DFT results

With DFT (PBEsol), we obtain for a V_Si⁰ center (site 3 of 7) in Ni7PdGeSi7 in Pm (supercell size: 32 atoms, reference: pure elements) a defect formation energy of 2.12 eV.
With revM06, we obtain for a substitutional vanadium impurity at the indium site in rock-salt indium(III) nitride (on 1 of 16 sublattice sites) a total magnetization of the cell of 2 μ_B and a highest spin moment of any atom of 1.993 μ_B.
With DFT (r2SCAN), we obtain for ordered CdSe0.5Te0.5 in Cm a cell length a of 16.59 Å, a cell parameter along the b axis of 4.495 Å and a cell parameter along the c axis of 7.753 Å.
With OFR2, we obtain for ordered Zr0.5Ti0.5Te0.5SeS0.5 in P2/m a density of states within about 0.4 eV of the Fermi energy of 0.291 states/eV per atom.
With TM, we obtain for a sheet of TaWS2Se2 in Cm (1 layer) (remark: doubtful: it includes the strain energy of another functional's geometry) a heat of formation of -0.83 eV per atom.
Calculations on a Te_Br center in lithium bromide (LiBr) in P4_2/mnm (on 1 of 16 sublattice sites) with hybrid DFT (HSE06) yield a calculated max. energy gap near E_F of 2.972 eV, a calculated occupied-unoccupied gap of 1.651 eV, a total magnetization of the cell of 1 μ_B and a highest spin moment of any atom of 0.578 μ_B. In experiments on undoped LiBr (NaCl structure, Fm-3m), the band gap is 7.6 eV.
With DFT (r2SCAN), we obtain for CdAg2SiS4 in Pmn2_1 a threshold energy for strong absorption (10 per micrometer) of 3.318 eV, an optical reflectivity at a wavelength of 589 nm of 20.64 %, an index of refraction at 589 nm of 2.662, an optical extinction coefficient at a wavelength of 589 nm of 0.086, an index of refraction at 193 nm of 2.283 and an optical extinction coefficient at a wavelength of 193 nm of 1.598.
Calculations on the (100) surface of MgHg2S3 in Cmc21 (18.4 Å film) with HSE12 yield a calculated energy gap of 2.42 eV.
With DFT (r2SCAN), we obtain for a Pd_Zn⁰ center (4-fold site) in Zn3Pd2Sr2 in C2/m (supercell of 28 atoms) a density of states within about 0.4 eV of the Fermi energy of 0.410 states/eV per atom.
With HSE06+D3, we obtain for an In_Sb center (3-fold site) in Sb2AsS2 in C2/m (on 1 of 12 sublattice sites) a calculated max. energy gap near E_F of 1.018 eV and a calculated occupied-unoccupied gap of 1.018 eV.
Calculations on a (101)-oriented Cu4Pt5Mo surface in P4/mmm (10.9 Å slab) with DFT (r2SCAN) yield a surface formation energy of 2.11 J m-2.
With HSE12s+SOC, we obtain for a (100)-oriented AgPd2Ca2 surface in Immm (4.5 Å slab) (remark: doubtful: it includes the strain energy of another functional's geometry) a surface formation energy of 0.88 J m-2.
Calculations on a (100)-oriented SnInMg2Sr surface in I4mm (9.3 Å slab) with hybrid DFT (HSE06) yield a calculated energy gap of 0.00 eV.
With hybrid DFT (HSE06), we obtain for Cu2SiSe4 in I-42m (remark: doubtful: it includes the strain energy of another functional's geometry) a heat of formation of -0.22 eV per atom.
With DFT (PBEsol), we obtain for CrNaK2H6 in Fm-3m a compression modulus of 29 GPa.
With PBEsol+DMFT, we obtain for Fe3AlSi2 in P6/mmm a calculated energy gap of 0.00 eV.